Simulation summary

harmonic transition-state theory on optB88-vdW//rev-vdW-DF2 gives the reaction HCOO* → HCO* + O* on Pt(111) (remark: the same calculation in rev-vdW-DF2 missed its lab check on barriers) a log10 of the forward rate constant in s⁻¹ (200 °C) of -3.7, a log10 of the forward rate constant in s⁻¹ (300 °C) of -0.9, a log10 of the forward rate constant in s⁻¹ (400 °C) of 1.2 and a log10 of the backward rate constant in s⁻¹ (300 °C, per site at unit coverages) of 4.3.